At the r²SCAN level, TaNbN2 (P-6m2) (+4.5% uniaxial strain along [11-20]) shows a mean atomic volume of 11.1 Å³ per atom. According to PBEsol, ordered MgSn0.25Ge0.25Si0.5O3 (P1, No. 1) has a mean atomic volume of 11.9 Å³ per atom.